Calculated properties

Compound & Space group & Theory & Average interband contribution to Im(ε) in the 800–2500 nm range \\
\hline
Ag3In & Pmm2 & r2SCAN & 25 \\
Ag5As & Cmmm & r2SCAN & 36 \\
Al5Rh & I4/mcm & r2SCAN & 33 \\
Bi3Zr2Sc3 & P6_3/mcm & r2SCAN & 26 \\
V2NiAl & P4/mmm & r2SCAN & 32 \\
InNi2La4Ge4 & C2/m & r2SCAN & 30 \\
RhTa2S6 & C2/m & r²SCAN+rVV10 & 6.7 \\
Zn4AgPt3Ca2 & P-4m2 & r2SCAN & 47 \\
PtIr5 & P4/mmm & r2SCAN & 76 \\
Cu6Eu2P5 & I4/mmm & r2SCAN & 20 \\
Hf2Ni3IrSi4 & P-4m2 & r2SCAN & 27 \\
Ti2GaC & R-3m & r2SCAN & 25 \\